DFT results

[Ta(C5HF6O2)(OH)4] (solvent: water) (distorted octahedral, singlet, ligand bound by 2 carbonyl O; ligand, in any protonation state: hexafluoroacetylacetonate) was studied in B3LYP-D4/C-PCM with no outer waters, where its bond length from Ta to the ligand's carbonyl O equals 2.207 Å, its d_min(Ta–OH) equals 1.918 Å and its maximum Ta–OH bond distance equals 1.927 Å.